The neutral oxygen vacancy (V_O) (4-fold site) in monoclinic Sr2Sc2O5 (strontium scandium oxide) [C2/m] (36-atom cell, from the pure elements) was studied in PBEsol, where its formation energy equals 6.23 eV.
A neutral H interstitial in Ba3Se2Po [P-3m1] (24-atom cell, from the pure elements) was studied in HSE06 (remark: doubtful: it includes the strain energy of another functional's geometry), where its formation energy equals 1.84 eV.
Within mBEEF, a neutral aluminum antisite on the gold site (Al_Au) (9-fold site) in monoclinic intermetallic Sr2Au2Al [C2/m] (30-atom cell, from the pure elements) (remark: doubtful: it includes the strain energy of another functional's geometry) is found to have a formation energy of 1.29 eV.
The neutral germanium vacancy (V_Ge) in cubic Co2GaGe (cobalt gallium germanide) [Fm-3m] (32-atom cell, from the pure elements) was studied in PET-OMat-S (machine-learned potential), where its formation energy equals 0.87 eV.
Within PET-MAD-S 1.6 (machine-learned potential), a neutral aluminum antisite on the antimony site (Al_Sb) (8-fold site) in tetragonal Nb2AlSb3 (niobium aluminum antimonide) [P-4m2] (24-atom cell, from the pure elements) is found to have a formation energy of -0.10 eV.
Within HSE06, a neutral interstitial hydrogen atom (H_i) in tetragonal intermetallic Zr5Ag [P4/mmm] (24-atom cell, Ag-rich) (remark: doubtful: it includes the strain energy of another functional's geometry) is found to have a formation energy of -0.86 eV.
The neutral gallium vacancy (V_Ga) (site 3 of 3) in monoclinic InGa2P3 (indium gallium phosphide) [P2] (24-atom cell, from the pure elements) was studied in HSE06 (remark: doubtful: it includes the strain energy of another functional's geometry), where its formation energy equals 5.15 eV.
Within HSE06, the neutral molybdenum vacancy (V_Mo) (site 1 of 3) in trigonal Nb3Mo3Al2C4 (niobium molybdenum aluminum carbide) [P3m1] (48-atom cell, from the pure elements) (remark: doubtful: it includes the strain energy of another functional's geometry) is found to have a formation energy of 0.81 eV.
Within optB88-vdW, the neutral tellurium vacancy (V_Te) (site 3 of 3) in monoclinic Ba2GaTe4 (barium gallium telluride) [P2_1/m] (28-atom cell, from the pure elements) (remark: doubtful: it includes the strain energy of another functional's geometry) is found to have a formation energy of 1.01 eV.
Within LDA, the neutral titanium vacancy (Vac_Ti) in tetragonal intermetallic TiV2Ir [P4_2/mmc] (32-atom cell, from the pure elements) (remark: doubtful: it includes the strain energy of another functional's geometry) is found to have a formation energy of 3.06 eV.
The neutral silver vacancy (V_Ag) (site 3 of 3) in tetragonal ordered Ag3Ta0.5Nb0.5S4 [P-4m2] (32-atom cell, from the pure elements) was studied in vdW-DF-cx (remark: doubtful: it includes the strain energy of another functional's geometry), where its formation energy equals 0.91 eV.
Within r2SCAN, the neutral zinc vacancy (V_Zn) (site 2 of 5) in tetragonal intermetallic La2Zn7Ga [P-4m2] (30-atom cell, from the pure elements) is found to have a formation energy of 1.16 eV.
A neutral interstitial lithium atom (Li_i) in triclinic InGa3Al2As6 (indium gallium aluminum arsenide) [P1] (36-atom cell, from the pure elements) was studied in PBEsol, where its formation energy equals 0.17 eV.
The neutral barium vacancy (V_Ba) (9-fold site) in hexagonal Ba5Al5P (barium aluminum phosphide) [P-6m2] (44-atom cell, from the pure elements) was studied in MS-PBEl (remark: doubtful: it includes the strain energy of another functional's geometry), where its formation energy equals 0.45 eV.
The neutral silicon vacancy (V_Si) in tetragonal LaAu6Si2 (lanthanum gold silicide) [P4/mmm] (36-atom cell, from the pure elements) was studied in PBEsol (remark: doubtful), where its formation energy equals 1.49 eV.
A neutral native platinum interstitial (Pt_i) in trigonal ordered PtS0.8Se1.2 [P-3m1] (60-atom cell, from the pure elements) was studied in rev-vdW-DF2 (remark: doubtful: it includes the strain energy of another functional's geometry), where its formation energy equals 1.65 eV.
Within PET-OMat-S (machine-learned potential), a neutral native yttrium interstitial (Y_i) in trigonal intermetallic Y3RhAl3Sn2 [P31m] (27-atom cell, from the pure elements) (remark: doubtful: a label or description may not fit the structure that was computed) is found to have a formation energy of 2.90 eV.
A neutral aluminum antisite on the indium site (Al_In) (site 4 of 4) in monoclinic ordered In0.8Al0.2P0.2As0.8 [Cm] (30-atom cell, from the pure elements) was studied in MACE-MPA-0 (machine-learned potential), where its formation energy equals -0.40 eV.
A neutral Hg vacancy in a sheet of HgSe (32-atom cell, Hg-rich) was studied in r2SCAN+rVV10 (remark: doubtful: it includes the strain energy of another functional's geometry), where its formation energy equals 1.11 eV.
A neutral lanthanum antisite on the aluminum site (La_Al) (site 2 of 5) in tetragonal intermetallic La2AgAl7 [P-4m2] (40-atom cell, from the pure elements) was studied in BEEF-vdW, where its formation energy equals 2.23 eV.
A neutral silver antisite on the antimony site (Ag_Sb) (site 1 of 2) in trigonal AgSbTe2 [P-3m1] (36-atom cell, from the pure elements) was studied in LDA (remark: doubtful: it includes the strain energy of another functional's geometry), where its formation energy equals -0.01 eV.
Within optB88-vdW, the neutral titanium vacancy (V_Ti) (next to 7 Rh and 1 Ti) in rhombohedral intermetallic Ti4Rh3 [R-3] (28-atom cell, Rh-rich) (remark: doubtful: it includes the strain energy of another functional's geometry) is found to have a formation energy of 0.53 eV.
Within PBEsol, a neutral Al vacancy in In5Al [Cmmm] (36-atom cell, Al-rich) is found to have a formation energy of -0.17 eV.
A neutral Ge vacancy in V6WGe [Pm-3] (32-atom cell, from the pure elements) was studied in r2SCAN, where its formation energy equals 5.04 eV.